We ran rev-vdW-DF2 on the reaction CF2O* → CFO* + F* on Ru(0001) (remark: this method missed its lab check) and found that its energy barrier for the surface reaction from the adsorbed initial state is 0.07 eV and its saddle-point energy with respect to the gaseous reactant is -0.81 eV.

When the reaction CH3CCH* → CH3CC* + H* on Mo(110) is calculated with RPBE//rev-vdW-DF2, the energy barrier for the surface reaction from the adsorbed initial state is 1.09 eV and the saddle-point energy with respect to the gaseous reactant is -2.01 eV.